DFT results

Within PBE+D3(BJ), β-N4Si3 (started as P63) (remark: doubtful: it includes the strain energy of another functional's geometry) is found to have an energy relative to the I-43d phase of -74.29 meV/atom.